[r²SCAN] monoclinic hafnium oxide, interstitial gold atom (Au_i), charge +3, atom: Hf with 7 O at 2.01 to 2.28 Å and 1 Au at 2.64 Å, 2.6 Å from the defect: net Bader charge on Hf in the ground state = 2.59 e, change in Hf Bader charge relative to the perfect crystal = -0.06 e